DFT results

formula & symmetry & case & method & result \\
\hline
PtNiGe2 & P2_1/m & -1% isotropic strain within the (001) plane & GGA-PBE & longest distance from Ge to its first shell of neighbours 2.834 Å; strain normal to the (001) plane 1.157 % \\
ordered Ta5Ge2.5Si0.5 & Fmm2 & +2.4% isotropic strain within the (001) plane & GGA-PBEsol & longest distance from Ge to its first shell of neighbours 3.056 Å; strain normal to the (001) plane -1.736 % \\
GeSi2N4 & Pm & -1% isotropic strain within the (001) plane & GGA-PBE & longest distance from Ge to its first shell of neighbours 1.872 Å; strain normal to the (001) plane 0.753 % \\
ordered Sn0.125Si0.375Ge0.5 & Amm2 & -1% isotropic strain within the (010) plane & GGA-PBE & longest distance from Ge to its first shell of neighbours 2.606 Å; strain normal to the (010) plane 0.515 % \\